LDA on r2SCAN+rVV10 geometries gives a free-standing (111) film of 6 cation layers cut from polar orthorhombic (Pca21) HfO2 (polar axis c, with 1 × (OH⁻ added on the positive face and H⁺ added on the negative face), doped with 1 Al for Hf and 1 interstitial H per 45 Å² cell, dopants in the outermost cation layer at the polarization's positive face) (remark: not checked against measurements; sensitive to the arrangement of H) a ΔE_vac(doped) − ΔE_vac(undoped) with ΔE_vac taken as positive minus negative polar face of 0.07 eV.